At the HSE06 level, Pb at the Al position in Pd₃Al in I4/mcm (substitution level 1/8) shows an energy of substitution of 1.70 eV.
At the PBEsol level, the (110) MoCr surface in Pm3̄m (slab thickness = 8.4 Å) shows a work function of 4.76 eV.
According to PBEsol+DMFT, P at the As position (9-fold site) in HfCo₆As₄ in P6̄m2 (substitution level 1/12) has a largest persistent d-electron local moment in the paramagnet of 0.222 μB and a largest instantaneous d-shell moment m_inst of 1.395 μB.
According to SG4, Ga₄AsP₂Bi in P4̄2m has a theoretical energy gap of 0.00 eV.
At the HSE06 level, Sc at the Al position in L10 manganese aluminum (substitution level 1/16) shows an electronic DOS in a window of about ±0.4 eV centered on the Fermi energy of 0.428 states/eV per atom, a spin polarization near EF of -42.52 %, a M_tot per cell of 58.93 μB and a maximum atom-resolved spin moment of 4.020 μB.
At the optB88-vdW level, the (001) surface of CdS in P42/mnm (10.4 Å film) shows an electron affinity (EA) of 4.53 eV. Experiment gives CdS (P63mc) an electron affinity of 4.5 eV.
At the HSE06 level, Br at the S position in Mg₄STe₃ in Pmn2₁ (substitution level 1/4) shows a theoretical largest spacing between adjacent energy levels near the Fermi level of 3.081 eV and a theoretical E_gap (HOMO-LUMO) of 0.000 eV.
At the SevenNet-l3i5 (machine-learned potential) level, Ti4TaAl5 in P4/mmm shows a V/N of 16.4 Å³ per atom.
According to PBEsol, CaIrAl₆ in P4/mmm has a V/N of 19.1 Å³ per atom.
According to PBEsol, Ga at the Au position in YAuAl in Pnma (substitution level 1/8) has an energy of substitution of 0.64 eV.
According to r2SCAN, the (010) Ba₂HgO₂Br₂ surface in C2/m (slab thickness = 4.2 Å) has a surface energy γ of 0.40 J/m².
At the OFR2 level, a neutral C interstitial in SrCd2Ge2 in I4/mmm (25-atom cell, from the pure elements) (remark: doubtful: it includes the strain energy of another functional's geometry) shows an E_f of 2.60 eV.
According to r2SCAN, a neutral Si vacancy (site 1 of 13) in Sn₃Si₁₃ in R3m (periodic cell with 48 atoms) has an avg. 1NN radial relaxation around the defect (+ outward, − inward) of -0.355 angstrom and a maximum host-atom displacement Δr_max of 0.430 angstrom.
At the mBEEF level, the (100) surface of HfAgZn in I4mm (7.6 Å film) shows an electronic DOS in a window of about ±0.2 eV centered on the Fermi energy of 0.753 states/eV per atom.
At the r2SCAN level, neutral interstitial F in Sn₃Si₅ in Pmm2 (Si-rich limit, 32-atom supercell) shows an E_f of -2.23 eV.
According to HSE06, the (101̄0) Cs₂ThI₆ surface in P3̄m1 (slab thickness = 14.5 Å) has a theoretical energy gap of 4.16 eV.
At the HSE06 level, the (101) Ca₅PdAg₄ surface in P4/mmm (slab thickness = 14.1 Å) shows a work function of 3.17 eV.
At the r2SCAN+SOC level, LaPtSn₂ in P2₁/m shows an electronic DOS in a window of about ±0.4 eV centered on the Fermi energy of 0.354 states/eV per atom.
At the r2SCAN level, a neutral Nb vacancy (site 4 of 4) in TaNb7N5 in Amm2 (26-atom cell, from the pure elements) shows an E_f of 2.26 eV.
At the r2SCAN level, Sn substituting for Ga in Fe6Ga2B in P31m (1 in 6) shows an electronic DOS in a window of about ±0.4 eV centered on the Fermi energy of 0.490 states/eV per atom, a spin polarization near EF of -60.81 %, a M_tot per cell of 44.68 μB and a maximum atom-resolved spin moment of 2.760 μB.
According to PBEsol, the (110) Gd₂OS₂ surface in P2₁/c (slab thickness = 10.6 Å) has a magnetic moment of 2.80 μ_B/atom.
At the HISS level, the (010) Ta₅Mo surface in Cmmm (slab thickness = 13.8 Å) shows a work function of 5.01 eV.
According to HSE06, the (112̄0) BaSrPBr surface in R3m (slab thickness = 6.8 Å) has an E_vac − E_VBM of 3.32 eV.
At the PBEsol level, Au substituting for Hg (7-fold site) in CsHg in P-1 (1 in 16) shows an energy of substitution of 0.03 eV.